Task: estimate the r²SCAN with HSE06 band edges result for antisite Ge on the P sublattice in Ca4GeP4 [P42/nmc] (in the growth environment that most promotes this defect) (remark: further charges may be stable).
Answer: defect formation energy at the valence band maximum (q = +3) 0.17 eV, defect formation energy at the valence band maximum (q = +2) 0.95 eV, defect formation energy at the valence band maximum (q = +1) 0.70 eV, defect formation energy at the valence band maximum (q = 0) 1.00 eV and defect formation energy at the valence band maximum (q = -1) 2.01 eV

Task: estimate the r²SCAN with HSE06 band edges result for an Al dopant on a Zn site in ZnMg2P2 [P3m1] (in the growth environment that most promotes this defect).
Answer: defect formation energy at the valence band maximum (q = +1) -0.35 eV and defect formation energy at the valence band maximum (q = 0) 1.30 eV